DFT results

According to r2SCAN+D3(BJ), Cl substituting for Te in Rb5NaO2Te (space group P4/mmm) (1 in 4) has a substitution energy of -0.77 eV.
According to r2SCAN, Ni at the Ir position (NiIr) in sodium lead iridium hydride NaPbIrH6 (space group F-43m) (1/4 substitution) has a substitution energy of 2.71 eV.
At the MS-PBEl level, Sc substituting for Pt in A15 Nb3Pt (space group Pm-3n) (1 in 8) (remark: doubtful: it includes the strain energy of another functional's geometry) shows a substitution energy of 2.53 eV.
At the r2SCAN level, Zr at the Sc position (ZrSc) in intermetallic ScAu2AgGa2 (space group P-3m1) (1/6 substitution) shows a substitution energy of 0.54 eV.
According to r2SCAN-L, Si at the Bi position (SiBi) in intermetallic Ti3Bi (space group Pm-3n) (1/8 substitution) has a substitution energy of -1.44 eV.
According to r2SCAN, Sb substituting for Rh in NbRh (space group P4/mmm) (1 in 16) (remark: doubtful) has a substitution energy of 0.07 eV.
At the r2SCAN level, Cr at the Zr position (CrZr) in barium zirconium oxide (space group I4/mcm) (1/8 substitution) (remark: doubtful) shows a substitution energy of 5.46 eV.
According to HSE06, Rb at the Ba position (RbBa) in cubic perovskite BaNbO3 (1/8 substitution) (remark: doubtful) has a substitution energy of 1.20 eV.
At the PET-OMat-S (machine-learned potential) level, Ir at the Co position (IrCo) in SrCo2PAs (space group I4mm) (1/10 substitution) shows a substitution energy of 0.07 eV.
At the r2SCAN level, Si at the Al position (SiAl) in lanthanum aluminum germanide (space group P6_3/mmc) (1/12 substitution) shows a substitution energy of 0.47 eV.
At the N12 level, Cu at the Ni position (CuNi) in rutile nickelous fluoride (space group P4_2/mnm) (1/8 substitution) (remark: doubtful: it includes the strain energy of another functional's geometry) shows a substitution energy of 0.73 eV.
At the SevenNet-l3i5 (machine-learned potential) level, Cd at the Zn position (CdZn) in hafnium zinc gallium nitride Hf4ZnGaN2 (space group P-6m2) (1/4 substitution) shows a substitution energy of 0.40 eV.
At the HSE06 level, Te substituting for Mo in cubic perovskite BaMoO3 (space group Pm-3m) (1 in 8) (remark: doubtful: the cell's symmetry or starting geometry may have kept it from a lower structure) shows a substitution energy of 4.98 eV.
At the vdW-DF level, K at the Ba position (KBa) in intermetallic BaPt2Ga2 (space group I4/mmm) (1/5 substitution) (remark: doubtful: it includes the strain energy of another functional's geometry) shows a substitution energy of 1.68 eV.
At the PBEsol level, Sn at the In position (SnIn) in indium aluminum antimonide In2Al3Sb5 (space group Cm) (1/6 substitution) shows a substitution energy of 0.82 eV.
At the WC level, N at the O position (NO) (site 5 of 7) in lanthanum titanium oxide LaTi3O7 (space group P2_1/m) (1/28 substitution) (remark: doubtful: it includes the strain energy of another functional's geometry) shows a substitution energy of 2.38 eV.